DFT results

We ran r2SCAN+rVV10 on Si0.404C0.18N0.416:H glass (11 at.% H, 2.983 g/cm3) (remark: a learned potential made the glass) and found that its Young's modulus is 277 GPa, its mean coordination is 3.56, its mean bond length is 1.755 Å, its formation energy is -0.622 eV/atom and its pressure is 3.6 GPa. When amorphous Zn66Ga28In6 oxide is calculated with r²SCAN (remark: a learned potential made the glass), the static dielectric constant is 12.2. We ran r2SCAN+rVV10 on aluminum titanium strontium oxide glass (Ti/(Al+Ti+Sr) = 0.38, Sr/(Al+Ti+Sr) = 0.11) (remark: a learned potential made the glass) and found that its density is 3.617 g/cm³, its Young's modulus is 123 GPa, its mean coordination of the cations is 5.21, its mean bond length is 1.984 Å and its formation energy is -3.28 eV/atom. We ran r2SCAN+rVV10 on Si0.587C0.413:H glass (25 at.% H, 2.415 g/cm3) (remark: a learned potential made the glass) and found that its Young's modulus is 176 GPa, its mean bond length is 1.958 Å, its formation energy is 0.104 eV/atom and its pressure is -2.5 GPa. We ran r2SCAN+rVV10 on SiC3.545 glass (2.335 g/cm3) (remark: a learned potential made the glass) and found that its Young's modulus is 218 GPa, its mean coordination is 3.39, its mean bond length is 1.687 Å, its formation energy is 0.538 eV/atom and its pressure is -3.6 GPa. When SiCaAlON glass (25.3 at.% Si, 14.1 at.% Ca, 2.1 at.% Al, 40.4 at.% O and 18.2 at.% N) is calculated with r2SCAN+rVV10 (remark: a learned potential made the glass), the density is 2.832 g/cm³, the Young's modulus is 98.4 GPa, the mean coordination of the cations is 4.72, the mean bond length is 2.016 Å and the formation energy is -2.53 eV/atom. When SiAlON glass (35.5 at.% Si, 3.1 at.% Al, 33.2 at.% O and 28.3 at.% N) is calculated with r²SCAN (remark: a learned potential made the glass), the static dielectric constant is 6.39. When amorphous In47Sn30Zr23 oxide is calculated with r2SCAN+rVV10 (remark: a learned potential made the glass), the density is 6.531 g/cm³, the Young's modulus is 119 GPa, the mean coordination of the cations is 5.96, the mean bond length is 2.128 Å and the formation energy is -2.23 eV/atom.